Q: What does PBE give for Ga4C (P-43m, No. 215)?
A: The density of states within about 0.2 eV of the Fermi level is 0.324 states/eV per atom.